Formula	System	Functional	Remark	Mean Born effective charge of Zr [e]	Mean Born effective charge of O [e]
tetragonal P42/nmc ZrO2	εxx = εyy = +3% referred to the polar phase's (011) plane, this phase's own lowest-energy orientation	r2SCAN+rVV10	the tetragonal cell is distorted, and is tetragonal only on average	5.34	-2.67